DFT results

Ni3O4Zn (R-3m) by PBEsol → largest on-site spin moment 1.279 μ_B
PtPdSi2 (Pmc21), (010) surface, 6.1 Å film by PBE → workfunction 4.90 eV